DFT results

When Ni2ZnP in #62 is calculated with r2SCAN meta-GGA, the electric field gradient Vzz at Ni is -2.14 ×10²¹ V/m², the nickel electric field gradient (EFG) asymmetry parameter is 0.57, the Ni quadrupolar coupling constant CQ (absolute value) is 8.37 MHz, the highest Ni NQR frequency is 4.40 MHz, the electric field gradient Vzz at Zn is 3.10 ×10²¹ V/m² and the zinc electric field gradient (EFG) asymmetry parameter is 0.07.

We ran HSE06 hybrid DFT on K2InTiI6 in P1 and found that its largest magnitude of the magnetisation integrated over one Ti-centred atomic sphere is 0.94 μB.

We ran HSE06 hybrid DFT on Ag3CrO6 in #36 and found that its largest magnitude of the magnetisation integrated over one Ag-centred atomic sphere is 0.28 μB, its largest magnitude of the magnetisation integrated over one Cr-centred atomic sphere is 0.18 μB and its largest magnitude of the magnetisation integrated over one O-centred atomic sphere is 0.12 μB.

When Al11O15N in #1 is calculated with r2SCAN shifted to the HSE06 gap, the static index of refraction (electronic only) is 1.72, the electronic part of the relative permittivity (εel) is 2.94, the n(589 nm) is 1.73, the zero-frequency electronic birefringence Δn(0) is 0.013, the birefringence Δn at 589 nm is 0.013 and the Abbe value is 76.

We ran r2SCAN meta-GGA on PrSeF in #129 and found that its Pr–F nearest-neighbor distance is 2.57 Å and its Pr–Se nearest-neighbor distance is 3.05 Å.

We ran r2SCAN meta-GGA on ordered SnAs0.5P0.5 in #166 and found that its Sn–P nearest-neighbor distance is 2.80 Å and its Sn–As nearest-neighbor distance is 2.86 Å.

When Y2Ni3ZnSn4 in #115 is calculated with r2SCAN meta-GGA, the Y 4d partial density of states at the Fermi level per eV per Y atom is 0.50, the Ni 3d partial density of states at the Fermi level per eV per Ni atom is 0.38, the Zn 3d partial density of states at the Fermi level per eV per Zn atom is 0.010, the Sn 5s partial density of states at the Fermi level per eV per Sn atom is 0.025 and the Sn 5p partial density of states at the Fermi level per eV per Sn atom is 0.25.

We ran r2SCAN meta-GGA on TiRh2Au in #123 and found that its unscreened free-carrier plasma energy ħω_p is 4.13 eV, its smallest eigenvalue of the unscreened plasma frequency tensor is 3.78 eV, its αs (opaque sample) is 36 %, its T_lum (film thickness 10 nm) is 7 %, its bandwidth of hyperbolic dispersion is 0.00 eV and its mean interband ε″ (800–2500 nm) is 32.

When Au4SnSb in #12 is calculated with r2SCAN meta-GGA, the bandwidth of hyperbolic dispersion is 0.00 eV and the mean interband ε″ (800–2500 nm) is 51.

We ran r2SCAN meta-GGA on MgGa7 in #225 and found that its per-atom electron population of the occupied Ga(4s) states is 1.3, its centroid of the occupied Ga 4s PDOS (EF = 0) is -5.37 eV, its per-atom electron population of the occupied Ga(4p) states is 1.9 and its centroid of the occupied Ga 4p PDOS (EF = 0) is -4.25 eV.

We ran r2SCAN meta-GGA on ordered Nb2W2.5Mo0.5 in #123 and found that its D(EF) with spin-orbit interaction is 0.43 per eV per atom.

When Sr3SmRhO6 in #167 is calculated with HSE06 hybrid DFT (remark: 4f levels left out), the calculated smallest valence-to-conduction band separation at the same k-point is 4.01 eV.

When Ba3MgRhO6 in #167 is calculated with r2SCAN meta-GGA, the electron effective mass in the ab plane is 6.2 mₑ and the electron effective mass along the c axis is 4.4 mₑ.

We ran r2SCAN meta-GGA on Hf2SnC in R-3m and found that its bare plasma frequency ωpl is 5.32 eV, its vF,rms is 6.54 ×10⁵ m/s, its ρ0λ product is 12.3 ×10⁻¹⁶ Ω m², its smallest intraband plasma frequency is 3.20 eV, its maximum plasma frequency is 6.11 eV and its ρλ product along the best axis is 9.49 ×10⁻¹⁶ Ω m².

We ran r2SCAN meta-GGA on SrCr5Se8 in #8 and found that its calculated band-gap energy is 0.00 eV.

We ran r2SCAN meta-GGA on Au2GeBi in #160 and found that its unscreened free-carrier plasma energy ħω_p is 6.98 eV, its smallest eigenvalue of the unscreened plasma frequency tensor is 6.85 eV, its lowest plasmon energy is 10.73 eV, its plasmonic figure of merit −ε′/ε″ at 633 nm is 0.77, its αs (opaque sample) is 24 % and its T_lum (film thickness 10 nm) is 15 %.